{"compound": "Nb5Al", "space_group": "Cmmm", "method": "r²SCAN+SOC", "cell volume per atom [Å³ per atom]": 17.7}